At the rev-vdW-DF2 level, neutral $\mathrm{v_{Mo}}$ in trigonal WMoSe$_2$Te$_2$ (P3m1) (24-atom cell, from the pure elements) shows a defect formation energy of 3.66 eV.
At the PET-OMat-S+D3(BJ) (machine-learned potential) level, a neutral S-on-W antisite (next to 3 S and 3 Se) in W2Mo2SSe7 (P3m1) (36-atom cell, from the pure elements) shows a defect formation energy of 4.49 eV.
At the r²SCAN level, a neutral Ti vacancy (site 1 of 2) in Ti2Pt2GeSi (P-4m2) (under -0.75% of biaxial strain in the (001) plane, 48-atom cell, from the pure elements) (remark: doubtful: it includes the strain energy of another functional's geometry) shows a defect formation energy of 4.71 eV.
According to PET-OMat-S+D3(BJ) (machine-learned potential), neutral $\mathrm{In_{Ag}}$ (site 2 of 2) in tetragonal Ag$_2$InGaSe$_4$ (I$\bar{4}$) (32-atom cell, from the pure elements) has a defect formation energy of 0.52 eV.
At the PET-OMat-S (machine-learned potential) level, neutral $\mathrm{Ge_{i}}$ in beta-Ge$_3$N$_4$ (28-atom cell, Ge-rich) shows a defect formation energy of 4.30 eV.
According to SevenNet-0+D3(BJ) (machine-learned potential), the neutral point defect N_Li in LiNO3 (No. 167) (40-atom supercell, referenced to the pure elements) has a defect formation energy of 9.49 eV.
At the PET-MAD-S 1.6 (machine-learned potential) level, neutral $\mathrm{Ti_{Hf}}$ in monoclinic HfTiS$_4$ (Pc) (24-atom cell, from the pure elements) shows a defect formation energy of 1.17 eV.
According to PBE, neutral $\mathrm{v_{Li}}$ (site 1 of 2) in rhombohedral Li$_2$TaNbO$_6$ (R3) (40-atom cell, from the pure elements) (remark: doubtful: it includes the strain energy of another functional's geometry) has a defect formation energy of 5.07 eV.
At the PBEsol level, a neutral H interstitial in SiC (Amm2) (under +3% of biaxial strain in the (001) plane (on the ordered crystal's own axes), 32-atom cell, Si-rich) shows a defect formation energy of 0.88 eV.
According to LDA, neutral $\mathrm{Te_{Zn}}$ in tetragonal ZnTe (I$\bar{4}$m2) (under -1% of biaxial strain in the (001) plane, 32-atom cell, Te-rich) (remark: doubtful: it includes the strain energy of another functional's geometry) has a defect formation energy of 1.58 eV.
According to LDA, neutral $\mathrm{v_{As}}$ (site 3 of 6) in triclinic InGaAs$_2$ (P1) (24-atom cell, from the pure elements) (remark: doubtful: it includes the strain energy of another functional's geometry) has a defect formation energy of 2.65 eV.
At the PBE+D3(BJ) level, neutral $\mathrm{v_{O}}$ (next to 3 Pt) in trigonal IrPtO$_4$ (P$\bar{3}$m1) (24-atom cell, from the pure elements) shows a defect formation energy of 2.26 eV.
According to PBEsol, neutral $\mathrm{v_{La}}$ in orthorhombic LaGa$_2$ (Cmmm) (under -2.4% of biaxial strain in the (11-20) plane, 24-atom cell, Ga-rich) has a defect formation energy of 1.99 eV.
According to PBEsol, neutral $\mathrm{Te_{i}}$ in rhombohedral Hg$_2$SeTe (R3m) (28-atom cell, from the pure elements) has a defect formation energy of 1.21 eV.
According to PBEsol, a neutral N-on-Ga antisite in InGaN2 (P3m1) (36-atom cell, from the pure elements) has a defect formation energy of 6.15 eV.
At the PET-OMat-S (machine-learned potential) level, neutral $\mathrm{v_{Al}}$ (next to 2 Co) in orthorhombic LaCoAl$_4$ (Pmma) (24-atom cell, from the pure elements) shows a defect formation energy of 2.03 eV.